First-principles data

## Mo(NH2)I3 adsorbed on Mo/N-terminated β-Mo2N(001)
optB88-vdW//rev-vdW-DF2 results
remark: the same calculation in rev-vdW-DF2 missed its lab check; the program warned about an electronic state; close to its periodic image, so may depend on the cell's size; some starts fell apart, so it may be short-lived
ΔE_f [Mo(s), HI(g), NH3(g), H2(g) reference]: -6.99 eV

## fluorinated wurtzite ZnO(10-10) with 11.9 F/nm², reaction Zn* + 2 F* + 2 CH3COOH(g) → Zn vacancy + Zn(CH3COO)2(g) + 2 HF(g) at a top Zn atom (originally bonded to 4 F and 1 O), 1.34 nm² slab cell
r²SCAN+rVV10 results
remark: this method missed its lab check on which materials etch; the surface is metastable, as it has a lower form
overall ΔE per removed atom: 2.20 eV

## atomic H adsorbed on Al-terminated RuAl(100) precovered with 1.9 tmm per nm², 1.07 nm² cell, tmm: trimethylenemethane
optB88-vdW//rev-vdW-DF2 results
remark: the same calculation in rev-vdW-DF2 missed its lab check on clean surfaces
H2(g)-referenced formation energy: -0.24 eV
change in E_ads with respect to the pristine surface (positive = less strongly bound): 0.00 eV

## amorphous In-Ga mixed oxide with a molar In-to-Ga ratio of 1:5, Ga atom (neighbours O at 1.83, 1.84, 1.85 and 1.87 Å; H at 2.13 Å; nearest metal Ga at 2.78 Å; 2.13 Å from the defect) at interstitial H (charge 0; as H on metal; nearest metals Ga at 2.1 Å, Ga at 2.2 Å, Ga at 2.9 Å, Ga at 2.9 Å and In at 3.1 Å)
HSE06 on r²SCAN geometries results
remark: a learned potential made the glass; the structure isn't a minimum in HSE06; this method's Ga and In couplings were 30 to 70% too small in two measured radicals; the isotropic part lacks core polarization; this form is never the stable one in HSE06
isotropic ⁶⁹Ga hyperfine interaction A_iso: -101 MHz
smallest-magnitude principal value of the ⁶⁹Ga hyperfine tensor: -93.0 MHz
intermediate-magnitude ⁶⁹Ga A-tensor principal component: -103 MHz
⁶⁹Ga HFC tensor principal value of greatest magnitude: -107 MHz

## amorphous Al2O3 with 7.2 OH/nm², reaction Mo(NMe2)4 → Mo(NMe2)3* + NMe2* (with one of the surface's OH pulled off it and onto the Mo in the product's settled form, so that the unit has no bond to the surface; Mo(NMe2)4 = tetrakis(dimethylamido)molybdenum), cell footprint 1.11 nm², gas pressure set to 10 Pa
transition-state theory on rev-vdW-DF2//r²SCAN+rVV10 results
remark: this method missed its lab check on sticking probabilities; a higher saddle may lie on the way; a lower, reacted state exists; a structure isn't fully relaxed; crowded by its periodic images; one patch of a glass that a learned potential made; other bonds change too; the slab has a lower form; with estimated vibrations
log10 of the rate constant from the adsorbed state in s⁻¹ at 250 °C: 0.0

## the gas-phase dissociative ionization e⁻ + BH2(SiH3) → BH(SiH3)⁺ + H + 2 e⁻
CCSD(T)//ωB97X-D3(BJ) results
remark: not checked against measurements
0 K thermochemical threshold energy: 11.80 eV

## pristine Ru(0001), reaction HfCp2Cl2 → C10H9Cl2Hf* + H* (by C-H scission; HfCp2Cl2 = dichlorobis(cyclopentadienyl)hafnium) at a full inhibitor layer of aniline (bound by aniline → C6H6N* + ½ H2; 1.9 per nm²), cell footprint 1.57 nm², gas pressure set to 10 Pa
transition-state theory on optB88-vdW//r²SCAN+rVV10 results
remark: not checked against measurements; with estimated vibrations
Arrhenius activation energy of the surface reaction starting from the adsorbed state at 250 °C: 0.63 eV
log10 of the rate constant from the adsorbed state in s⁻¹ at 250 °C: 7.0
log k_b (base 10, backward reaction, s⁻¹) at 250 °C: 8.9
base-10 logarithm of the reactive sticking coefficient, 250 °C: -0.7

## monolayer MoS2, etch step Cl2(g) → Cl (held as an anion, near the surface but with no covalent bond to it) + Cl (on 1 S) (Cl2 breaking its Cl-Cl bond), 1.40 nm² cell
RPBE//r²SCAN+rVV10 results
remark: not checked against measurements
adsorption energy of the unreacted molecule (negative = exothermic): 0.03 eV
reaction energy relative to the separated reactants: 1.47 eV